Crystal	Symmetry	Method	Result
monoclinic ordered TlBr0.75Cl0.25	P2/c, #13	r2SCAN+rVV10	energy above hull 37 meV/atom; cohesive energy 2.88 eV/atom; density 6.48 g/cm³; formation energy with spin-orbit coupling -0.897 eV/atom
trigonal TiMo3Ga2C2	P3m1, #156	r2SCAN	absorption of a small sphere in water (400 to 700 nm) 12 μm²/μm³; absorption of a small sphere in water (700 to 1350 nm) 4.7 μm²/μm³
monoclinic CoSeCl	P21/m, #11	r2SCAN+rVV10	electron mass within layers 0.67 m_e; electron density of states mass 1.5 m_e; effective density of conduction states at 300 K 4.8e+19 per cm³; distance to the next conduction band 0.00 eV; hole mass 3.1 m_e; hole mass within layers 3.4 m_e
monoclinic KTlIn2Cl4	P2/m, #10	r2SCAN+rVV10 shifted to the HSE06 gap	refractive index at long wavelengths 2.05; electronic permittivity 4.21; refractive index at 589 nm 2.18; birefringence at long wavelengths 0.004; birefringence at 589 nm 0.010; onset of direct absorption at 1 per μm 2.60 eV